Simulation summary

tetragonal TaPd9Sb2 (space group P4/mmm, no. 123) by PET-OMat-S (machine-learned potential) -> elastic tensor component C44 34.46 GPa, VRH Poisson's ratio 0.375
La3Pt2NiSn3 (space group P-62m) by PET-OMat-S (machine-learned potential) -> elastic tensor component C44 44.34 GPa, VRH Poisson's ratio 0.311, longitudinal sound velocity vl (polycrystalline) 3.796 km/s, speed of sound (shear waves, polycrystal) 1.988 km/s, ΘD (elastic) 230.8 K